Simulation summary

We ran binary-encounter-Bethe (BEB) theory on Hartree-Fock orbitals with an ωB97M-V threshold on gaseous Sc(OMe)2 (name: dimethoxoscandium) (remark: not checked against measurements; Hartree-Fock's electronic state may differ from DFT's) and found that its ⟨σ_ion v⟩ for Maxwellian electrons at kT_e = 2 eV is 1.8e-15 m³/s, its ⟨σ_ion v⟩ for Maxwellian electrons at kT_e = 3 eV is 6.8e-15 m³/s, its ⟨σ_ion v⟩ for Maxwellian electrons at kT_e = 5 eV is 2.6e-14 m³/s and its ⟨σ_ion v⟩ for Maxwellian electrons at kT_e = 10 eV is 1e-13 m³/s.
We ran binary-encounter-Bethe (BEB) theory on Hartree-Fock orbitals with an ωB97M-V threshold on gaseous GaMe2(acac) (name: (acetylacetonato)dimethylgallium) (remark: not checked against measurements) and found that its ⟨σ_ion v⟩ for Maxwellian electrons at kT_e = 2 eV is 4.8e-16 m³/s, its ⟨σ_ion v⟩ for Maxwellian electrons at kT_e = 3 eV is 3.7e-15 m³/s, its ⟨σ_ion v⟩ for Maxwellian electrons at kT_e = 5 eV is 2.5e-14 m³/s and its ⟨σ_ion v⟩ for Maxwellian electrons at kT_e = 10 eV is 1.4e-13 m³/s.